Calculated properties

Q: What does HSEsol give for N substituting for O (N_O) (next to 3 Ge) in TiGeO4 in Pmmm, orthorhombic (12.5% N)?
A: The calculated widest gap near the Fermi level is 2.512 eV, the calculated gap between filled and empty levels is 2.512 eV, the net spin moment of the cell is 1 μB and the largest spin moment on one atom is 0.730 μB.